DFT results

When near-interfacial V_O defect with one H atom added, a-La2O3 on a-HfO2 (0.5 Å into the amorphous HfO2 from interface 1) is calculated with HSE06 (remark: one site in one model; this method missed its lab check), the isotropic 177Hf hyperfine splitting constant of the atom bearing the most spin density, in the 0 charge state is 6.8 MHz.